clean m-ZrO$_2$($\bar{1}$11), surface Zr atom (bonded to 6 O, and to O of the adsorbate; 1.1 Å below the adsorbate-free surface's top heavy atom) beside intact adsorbed N2O, coverage 0.75 per nm² by PBEsol ΔSCF on r2SCAN+rVV10 geometries (remark: its lab check passed, but had no case like this; less sure for a transition metal in a compound) -> Zr 3d5/2 chemical shift referenced to the substrate's own Zr 3d5/2 line 0.21 eV
OH/H-terminated Ge(100)-(2×1) (one of each per dimer, all OH on the same side of the dimer row), Zr atom (in C6H18N3Zr; bonded to 3 N, and to O of the surface) of the adsorbed product of the step O-H* + Zr(NMe2)4 → O-Zr(NMe2)3* + HNMe2, coverage 0.78 per nm² by PBEsol ΔSCF on r2SCAN+rVV10 geometries (remark: not checked against measurements; the product may have lower forms; less sure for a transition metal in a compound) -> Zr 3d5/2 chemical shift relative to Zr bonded to 4 N in gaseous Zr(N(CH3)2)4 -0.16 eV
α-cristobalite SiO2(101) with 2.4 OSiMe3 and 2.4 OH per nm², Zr atom (in a molecule with no bond to the surface; bonded to 3 N and 5 C) of intact adsorbed ZrCp(NMe2)3, coverage 0.61 per nm² by HSE06 ΔSCF on r2SCAN+rVV10 geometries (remark: not checked against measurements; one of several forms of this termination; less sure for a transition metal in a compound) -> Zr 3d5/2 chemical shift relative to Zr bonded to 3 N and 5 C in gaseous cyclopentadienyltris(dimethylamido)zirconium -0.73 eV
pristine copper (100) substrate, Zr atom (bonded to 4 Cl, and to 5 Cu of the surface) of intact adsorbed ZrCl4, coverage 0.99 per nm² by PBEsol ΔSCF on r2SCAN+rVV10 geometries (remark: not checked against measurements; less sure for a transition metal in a compound) -> work-function-corrected Zr 3d5/2 binding energy shift vs. Zr with 4 bonded Cl neighbours in ZrCl$_4$ vapour (Φ of the adsorbate-free surface added) -3.91 eV